First-principles data

| Compound | Case | Theory | r(Cu-Cl) at the TS, bond formed [Å] | Cu–Cl separation at the saddle point (shortest of 4 bonds broken in the reaction) [Å] | Cu–Cl separation at the saddle point (longest of 4 bonds broken in the reaction) [Å] | Lower bound on the magnitude of the transition-state imaginary frequency [cm⁻¹] |
|---|---|---|---|---|---|---|
| Cu(100) with 3.9 Cl per nm² on its terrace | etch step *CuCl + *Cl → CuCl2(g) (the Cu is an adatom, and takes Cl from the terrace), 1.01 nm² cell | r²SCAN+rVV10 | 2.84 | 2.30 | 3.08 | 96 |